Simulation summary

| crystal | system | functional | remark | energy relative to the bulk rutile (P42/mnm) phase [meV per cation] | energy of the crystal that it was cut from relative to the bulk rutile (P42/mnm) phase [meV per cation] |
|---|---|---|---|---|---|
| a free-standing (111) film of 3 cation layers cut from brookite (Pbca) TiO2 | indexed on a 9.2 × 5.4 × 5.1 Å cell, bare | r2SCAN on r2SCAN+rVV10 geometries | not checked against measurements; these methods wrongly put other TiO2 phases below rutile | 348.6 | -28.7 |